| formula | system | functional | remark | result |
|---|---|---|---|---|
| amorphous phase of In-Ga-Zn-O with 1:3:6 cation stoichiometry | metal with the most spin at interstitial H (charge 0; with a neutral H atom or a hole on O) | r²SCAN | a learned potential made the glass; the isotropic part lacks core polarization; such forms are almost never the stable ones; some sites aren't minima in HSE06; most sites ionize in HSE06 | isotropic ⁶⁷Zn hyperfine coupling (mean over 10 sites where that is Zn) -44.0 MHz; isotropic ⁶⁷Zn hyperfine coupling (lowest of 10 sites where that is Zn) -60.0 MHz; isotropic ⁶⁷Zn hyperfine coupling (highest of 10 sites where that is Zn) -19.0 MHz; scatter (1σ) of the isotropic ⁶⁷Zn hyperfine coupling (over 10 sites where that is Zn) 15 MHz; isotropic ⁶⁷Zn hyperfine coupling (mean over the 3 sites where it's bonded to 3 O and 1 H) -48.0 MHz; isotropic ⁶⁷Zn hyperfine coupling (mean over the 5 sites where it's bonded to 4 O and 1 H) -52.0 MHz |
| amorphous InGaZnO4 of low density (4.75 g/cm³) | Zn atom (neighbours O at 1.96, 1.97, 1.98 and 2.01 Å; nearest metal Zn at 2.89 Å; 5.02 Å from the defect) at an O vacancy (charge +1; the missing O was bonded to 2 In and 1 Ga; nearest metals Ga at 1.9 Å, In at 2.0 Å, In at 2.5 Å, Ga at 3.3 Å and In at 3.7 Å) | LAK on r²SCAN geometries | not checked against measurements; a learned potential made the glass; the isotropic part lacks core polarization; this form is never the stable one in HSE06 | isotropic ⁶⁷Zn hyperfine coupling constant 10.6 MHz; principal value of A(⁶⁷Zn) with the smallest magnitude 9.8 MHz; zinc-67 principal hyperfine parameter A of intermediate magnitude 9.9 MHz; principal ⁶⁷Zn HFCC (largest in magnitude) 12.1 MHz |
| amorphous Ga-Zn mixed oxide with a molar Ga-to-Zn ratio of 1:5 | Zn atom (neighbours O at 1.93, 1.98 and 2.00 Å; H at 1.68 Å; nearest metal Ga at 2.95 Å; 1.68 Å from the defect) at an O vacancy holding one H (charge 0; as H on metal; the missing O was bonded to 1 Ga and 3 Zn; nearest metals Ga at 1.6 Å, Zn at 2.0 Å, Zn at 2.1 Å, Zn at 2.8 Å and Ga at 3.2 Å) | LAK on r²SCAN geometries | not checked against measurements; a learned potential made the glass; the isotropic part lacks core polarization; this form is never the stable one in HSE06 | isotropic ⁶⁷Zn hyperfine coupling constant 77.4 MHz; principal value of A(⁶⁷Zn) with the smallest magnitude 71.0 MHz; zinc-67 principal hyperfine parameter A of intermediate magnitude 72.0 MHz; principal ⁶⁷Zn HFCC (largest in magnitude) 89.1 MHz |
| amorphous In-Zn mixed oxide with a molar In-to-Zn ratio of 1:3 | Zn atom (neighbours O at 1.94, 1.98, 2.02 and 2.06 Å; nearest metal Zn at 2.64 Å; 3.96 Å from the defect) at an O vacancy holding two H (charge +1; as two H on metals; the missing O was bonded to 1 In and 3 Zn; nearest metals In at 1.9 Å, Zn at 2.1 Å, Zn at 2.2 Å, Zn at 2.4 Å and In at 3.3 Å) | LAK on r²SCAN geometries | a learned potential made the glass; the structure isn't a minimum in HSE06; the isotropic part lacks core polarization; this form is never the stable one in HSE06 | isotropic ⁶⁷Zn hyperfine coupling constant -14.5 MHz; principal value of A(⁶⁷Zn) with the smallest magnitude -11.9 MHz; zinc-67 principal hyperfine parameter A of intermediate magnitude -14.6 MHz; principal ⁶⁷Zn HFCC (largest in magnitude) -17.0 MHz |
| amorphous Ga-Zn oxide (Ga:Zn = 1:1) | Zn atom (neighbours O at 1.88, 1.96 and 2.08 Å; nearest metal Ga at 2.58 Å; 2.09 Å from the defect) at an O vacancy (charge +1; the missing O was bonded to 2 Ga and 1 Zn; nearest metals Ga at 1.5 Å, Ga at 2.0 Å, Zn at 2.1 Å, Ga at 3.3 Å and Ga at 3.4 Å) | LAK on r²SCAN geometries | not checked against measurements; a learned potential made the glass; the isotropic part lacks core polarization; this form is never the stable one in HSE06 | isotropic ⁶⁷Zn hyperfine coupling constant 207 MHz; principal value of A(⁶⁷Zn) with the smallest magnitude 192 MHz; zinc-67 principal hyperfine parameter A of intermediate magnitude 196 MHz; principal ⁶⁷Zn HFCC (largest in magnitude) 233 MHz |
| amorphous In-Ga-Zn oxide (In:Ga:Zn = 1:1:4) | metal with the most spin at an O vacancy (charge +1) | r²SCAN | not checked against measurements; a learned potential made the glass; the isotropic part lacks core polarization; such forms are almost never the stable ones; most sites may ionize in a larger cell | isotropic ⁶⁷Zn hyperfine coupling (mean over 9 sites where that is Zn) 290 MHz; isotropic ⁶⁷Zn hyperfine coupling (lowest of 9 sites where that is Zn) 220 MHz; isotropic ⁶⁷Zn hyperfine coupling (highest of 9 sites where that is Zn) 396 MHz; scatter (1σ) of the isotropic ⁶⁷Zn hyperfine coupling (over 9 sites where that is Zn) 68 MHz |